Simulation summary

Formula  Symmetry  Theory  Result
C8H16MnN8O6  P21/c  r2SCAN+rVV10  DOS effective mass m_d* of the conduction band 5.1 m₀; CB effective density of states at 300 K 2.9e+20 per cm³; energy offset of the next same-spin conduction band 0.00 eV; energy of the opposite-spin conduction band minimum above the CBM 0.00 eV; density-of-states mass m_d* for holes 14 m₀; effective valence band density of states (300 K) 1.3e+21 per cm³
Sc4HfZr  C2/c  r2SCAN  compression modulus 67 GPa
C2H7N7  Pnma  r2SCAN+rVV10  VB1–VB2 splitting 0.00 eV
Ru3Ta2  I4/mmm, #139  r2SCAN  density of states at the Fermi level 0.51 per eV per atom